Calculated properties

According to PBEsol + Boltzmann transport with a constant mean free path, B1 LuS (cell and coordinates from the r²SCAN meta-GGA) (remark: the same calculation in r2SCAN missed its lab check) has an apparent carrier density 1/(e·abs(⟨RH⟩)) at 295 K of 3.40 ×10²² cm⁻³ and a Hall mobility per nanometre of carrier mean free path (T = 295 K) of 1.96 cm2/V·s.
According to a collision-limit estimate on PBE0-D3(BJ), the gas-phase reaction YCl2(OH) → YCl2 + OH (remark: not checked against measurements) has an upper-limit estimate of log10(k∞ / s⁻¹) at T = 200 °C of -40.4, an upper-limit estimate of log10(k∞ / s⁻¹) at T = 300 °C of -30.3 and an upper-limit estimate of log10(k∞ / s⁻¹) at T = 400 °C of -23.2.
According to DD-r²SCAN, a silicon vacancy (V_Si) in hafnon (HfSiO4) (net magnetization 3 μB (q = +1), 2 μB (q = 0)) (remark: the same atoms are lower as another defect; the spin is unsure; such values missed their lab check) has an E_rel (q = +1, from the q = 0 geometry) of 1.68 eV, a SHR in charge state +1, from the geometry of charge state 0 of 51, a ħω_eff, charge state q = +1, along the +1/0 configuration coordinate of 29 meV, an E_rel (q = 0, from the q = +1 geometry) of 1.54 eV, a SHR in charge state 0, from the geometry of charge state +1 of 40 and a ħω_eff, charge state q = 0, along the +1/0 configuration coordinate of 34 meV.
At the PBE0-D3(BJ)//ωB97X-D3(BJ) level, the gas-phase dissociative electron attachment e⁻ + Me2O → CH2OMe + H⁻ (parent molecule: dimethyl ether) (remark: not checked against measurements) shows a thermochemical onset at 0 K of 3.33 eV.
At the r²SCAN level, an In atom (neighbours O at 2.08, 2.09, 2.12, 2.28 and 2.38 Å; nearest metal In at 3.29 Å; 4.12 Å from the defect) at an O vacancy (charge +1; the missing O was bonded to 4 In; nearest metals In at 1.9 Å, In at 2.2 Å, In at 2.3 Å, In at 2.6 Å and In at 3.6 Å) in In2O3 with an amorphous structure (remark: not checked against measurements; a learned potential made the glass; it may ionize in a larger cell; this method's Ga and In couplings were 30 to 70% too small in two measured radicals; the isotropic part lacks core polarization; this form is never the stable one in HSE06) shows an isotropic part of the ¹¹⁵In hyperfine tensor of 206 MHz, a ¹¹⁵In hyperfine interaction along the principal axis of weakest coupling of 205 MHz, an A_mid(¹¹⁵In) (hyperfine principal value of intermediate magnitude) of 205 MHz and a ¹¹⁵In hyperfine coupling tensor principal component (largest in magnitude) of 207 MHz.
At the ωB97M-V/SMD//B3LYP-D4 with 12 explicit outer waters level, the aqueous complexation reaction [Pt(H2O)4]2+ + C6H5N3 = [Pt(C6H5N3)(H2O)3]2+ + H2O (ligand, in any protonation state: benzotriazole) (remark: this method missed its lab check; the method's mean absolute error on like measurements is 1.8 log units) shows a log10 of the stability constant at 25 °C of 10.9 and a ΔrG° at 25 °C of -62.1 kJ mol⁻¹.
According to r²SCAN+rVV10, the reaction NH3(g) + CH3* → NH2* + CH4(g) (exchange with a surface group; the molecule's H atom bonds to the surface group's C atom, and the rest of the molecule stays on the surface) at a surface Ga atom on otherwise hydrogen-terminated GaN(0001) surface with one substitutional scandium atom on the nearest same-sublattice top-layer site not bonded to the reaction site (3/4 ML H, with an H-terminated Ga neighbour, 1.05 nm² supercell) (remark: not checked against measurements; the barrier may be largely the molecule's release from another site; the surface rearranged as it relaxed) has an activation energy with respect to the adsorbed reactant of 1.62 eV, an ETS − E(separated reactants) of 0.55 eV and an energy barrier of the reverse surface reaction, from adsorbed products of 0.21 eV.
According to B2GP-PLYP-D3(BJ)//ωB97X-D3(BJ), the gas-phase ion-pair formation e⁻ + TaCl5(thf) → TaCl5⁻ + THF⁺ + e⁻ (thf: tetrahydrofuran) (remark: not checked against measurements) has a thermochemical onset at 0 K of 8.10 eV.
At the r²SCAN level, an O atom (bonded to 1 In, 1 Ga and 1 Zn; 2.29 Å from the defect) at interstitial H (charge -1; as a hydroxyl; nearest metals Ga at 2.4 Å, Ga at 2.5 Å, Zn at 2.5 Å, Ga at 2.8 Å and In at 2.8 Å) in amorphous InGaZnO4 generated with a cooling rate of 3 K/ps (remark: such values missed their lab check; a learned potential made the glass; the structure isn't a minimum in HSE06; metals trap two of the electrons, and in HSE06 such forms are almost never as stable as charge +1; includes a lasting rearrangement of the glass) shows a ¹⁷O quadrupole coupling C_Q (eQV_zz/h) of 5.83 MHz and an asymmetry parameter η of the electric field gradient tensor of 0.10.
At the scalar-relativistic r²SCAN level, an isolated system of one neutral antimony atom and one neutral gold atom (lowest-lying state found, measured from the free-atom dissociation limit) (remark: not checked against measurements) shows an energy relative to the separated atoms at R = 0.4 Å of 8693.2 eV, an energy relative to the separated atoms at R = 0.45 Å of 6063.1 eV, an energy relative to the separated atoms at R = 0.5 Å of 4380.0 eV, an energy relative to the separated atoms at R = 0.6 Å of 2453.9 eV, an energy relative to the separated atoms at R = 0.7 Å of 1418.2 eV and an energy relative to the separated atoms at R = 0.8 Å of 842.8 eV.
At the rev-vdW-DF2 level, BH2N(C(CH3)(NCH3))(CH3)(ad) on the ruthenium (0001) crystal face (remark: this method missed its lab check on binding energies) shows a harmonic free energy of adsorption at 10 Pa and 200 °C of -1.89 eV, a harmonic free energy of adsorption at 10 Pa and 300 °C of -1.55 eV and a harmonic free energy of adsorption at 10 Pa and 400 °C of -1.22 eV.
At the ωB97M-V/SMD//B3LYP-D4 level, the aqueous cleavage of the Si-O bond of SiF2-O in the ring SiF2O(SiH2O)4 (a cluster model of SiO2) by water (helped by H3PO4) (3 extra explicit H2O, [etchant] = 1 M, associative pathway) (remark: this method missed its lab check) shows a gas-phase electronic component of the free-energy barrier at 25 °C of -44.9 kJ mol⁻¹, a continuum solvation contribution to the Gibbs energy of activation at 25 °C of 30.0 kJ mol⁻¹, a ΔZPVE term in ΔG‡ (25 °C) of 7.7 kJ mol⁻¹, a thermal enthalpy contribution to the Gibbs free energy of activation at 25 °C of -5.8 kJ mol⁻¹ and a −TΔ‡S (25 °C) of 73.3 kJ mol⁻¹.
According to PBEsol ΔSCF on r²SCAN+rVV10 geometries, a Ga atom (bonded to 3 C, and to O of the surface) of intact adsorbed GaMe3 on TiN(111) covered by 2/3 ML O + 1/3 ML OH, both on the N sites that continue the bulk lattice (adsorption density 1.08 nm⁻²) (remark: its lab check passed, but had no case like this; an idealized termination; its calibration, in a metal, may not carry over; the hole is probably overscreened in this small cell) has a Ga 2p3/2 core-level binding energy relative to EF (calibrated against one experimental peak) of 1116.63 eV.
According to HSE06-D3//r²SCAN+rVV10, Mo(C6H6)2 on 4H-SiC(0001) terminated by one OH group per surface Si atom (coverage 1.02 × 10¹⁴ cm⁻², molecular state) (remark: not checked against measurements; the gap nearly closes, so it's sensitive to the cell and method; an idealized termination) has an adsorbate binding energy Eb (more negative = stronger binding) of -0.61 eV.
At the HSE06 on r²SCAN geometries level, an O atom (bonded to 2 In and 1 Ga; 3.10 Å from the defect) at interstitial H (charge -1; as H on metal; nearest metals Ga at 1.6 Å, In at 1.9 Å, Ga at 2.7 Å, In at 2.9 Å and Ga at 3.0 Å) in indium gallium oxide (amorphous, 1 In per 1 Ga) (remark: such values missed their lab check; a learned potential made the glass; usually not the lowest form at this charge) shows a ¹⁷O quadrupole coupling C_Q (eQV_zz/h) of 5.14 MHz.
At the scalar-relativistic r²SCAN level, an isolated system of one neutral tellurium atom and one neutral bismuth atom (minimum-energy electronic state among those found) shows a highest occupied molecular orbital (HOMO) energy at r = 0.4 Å of -4.65 eV, a highest occupied molecular orbital (HOMO) energy at r = 0.45 Å of -4.82 eV, a highest occupied molecular orbital (HOMO) energy at r = 0.5 Å of -4.50 eV, a highest occupied molecular orbital (HOMO) energy at r = 0.6 Å of -4.65 eV, a highest occupied molecular orbital (HOMO) energy at r = 0.7 Å of -1.81 eV and a highest occupied molecular orbital (HOMO) energy at r = 0.8 Å of -2.71 eV.
According to ωB97M-V//r²SCAN+rVV10, the reaction Zr* + 4 F* + HCl(g) → Zr vacancy + ZrF3Cl(g) + HF(g) at a top Zr atom (originally bonded to 6 F) on amorphous ZrF4 model (periodic surface cell, 1.39 nm² in area) (remark: r2SCAN+rVV10 missed its lab check on which materials etch; one site of one small amorphous model) has an overall reaction energy, normalized per atom removed of 3.19 eV.
At the DD-RSH-CAM level, sodium in an interstitial position (Na_i) in FeSi-type RuSi (remark: the guest may have taken a host atom's site; this charge state isn't settled) shows a closest sodium–silicon distance, charge state -1 of 2.34 Å.
At the transition-state theory on HSE06-D3(BJ)//r²SCAN+rVV10 level, the reaction Si2H6(g) → Si2H5* + H* (dissociative adsorption) at the two atoms of one dimer (bare Ge and bare Ge) on clean Si0.75Ge0.25(001)-2×1, strained to the lattice of Si (−1.0%) (2.36 nm² cell) (remark: r2SCAN+rVV10 missed its lab check on barriers; one random arrangement of the alloy) shows a log10 r (r in s⁻¹ per free site), from the gas phase at 1 Torr and 400 °C of 2.0, a log10 r (r in s⁻¹ per free site), from the gas phase at 1 Torr and 600 °C of 1.9, a log10 r (r in s⁻¹ per free site), from the gas phase at 1 Torr and 800 °C of 1.8, a log10 r (r in s⁻¹ per free site), from the gas phase at 1 Torr and 1000 °C of 1.8, a log10 of the surface reaction rate constant in s⁻¹, starting from the adsorbed state, at 400 °C of 7.6 and a log10 of the surface reaction rate constant in s⁻¹, starting from the adsorbed state, at 600 °C of 8.6.
According to ωB97M-V/SMD//B3LYP-D4, Si–O bond scission in aqueous Si(OH)F2-OSiH3, a molecular model of SiO2, by H2O with the aid of H3PO4 (3 extra explicit H2O, [etchant] = 1 M, associative pathway) (remark: this method missed its lab check; in ωB97M-V/SMD it lies below a neighboring minimum, so is no barrier from that side) has a relative Gibbs energy of the third transition state (hydrogen transfer, 25 °C, separated reactants = 0) of 38.7 kJ mol⁻¹.
According to optB88-vdW//r²SCAN+rVV10, the reaction Si-H* + SiMe3(NMe2) → Si-SiMe3* + HNMe2 (SiMe3(NMe2) = (dimethylamino)trimethylsilane) on Si(100)-(2×1) with H-Si-Si-H surface dimers (one H per dimer atom) (1.18 nm² of surface per supercell) (remark: r2SCAN+rVV10 missed its lab check on barriers) has an energy barrier with respect to the adsorbed state of 1.23 eV and an energy of the transition state with respect to the separated reactants of 0.62 eV.
According to CCSD(T)//ωB97X-D3(BJ), the gas-phase dissociative ionization e⁻ + PCl → P + Cl⁺ + 2 e⁻ (remark: not checked against measurements) has a thermochemical onset at 0 K of 16.09 eV.
At the transition-state theory on HSE06-D3(BJ)//r²SCAN+rVV10 level, the reaction O-H* + HfCp(NMe2)3 → O-Hf(NMe2)3* + CpH (HfCp(NMe2)3 = (cyclopentadienyl)tris(dimethylamido)hafnium) on OH-terminated amorphous HfO2 (6.7 OH nm⁻²) (1.19 nm² slab cell, gas phase at 10 Pa) (remark: r2SCAN+rVV10 missed its lab check on sticking probabilities; a higher saddle may lie on the way; crowded by its periodic images; includes a rearrangement of the surface; one patch of a glass that a learned potential made; other bonds change too; with estimated vibrations) shows a log10(r_net / s⁻¹) per site at 150 °C, competing reactions neglected of -0.9, a log10(r_net / s⁻¹) per site at 250 °C, competing reactions neglected of -1.5, a log10(r_net / s⁻¹) per site at 350 °C, competing reactions neglected of -2.4 and a log10(r_net / s⁻¹) per site at 450 °C, competing reactions neglected of -3.0.
According to HSE06 ΔSCF on r²SCAN geometries, a Zn atom (with a share of the trapped electrons; neighbours O at 1.92, 2.01 and 2.16 Å; nearest metal Ga at 2.39 Å; 2.51 Å from the defect) at interstitial H (charge -1; as a hydroxyl; nearest metals Ga at 2.4 Å, Zn at 2.5 Å, Zn at 2.5 Å, Zn at 2.6 Å and Zn at 3.0 Å) in amorphous Ga-Zn oxide (Ga:Zn = 1:5) (remark: not checked against measurements; a learned potential made the glass; it may ionize in a larger cell; metals trap two of the electrons, and in HSE06 such forms are almost never as stable as charge +1; includes a lasting rearrangement of the glass; without the cell's charged background, about 0.2 eV higher per unit of positive charge) has a Zn 2p core-level shift (CLS) from the mean Zn binding energy in the pristine film of -0.35 eV.